Simulation summary

With PET-OMat-S (machine-learned potential), we obtain for SrMoF6 (P312, #149) ((11-20) plane strained biaxially by +1.6%, remaining dimensions unchanged) (remark: without LO-TO splitting) a highest-frequency Γ mode without LO–TO splitting of 570 cm⁻¹.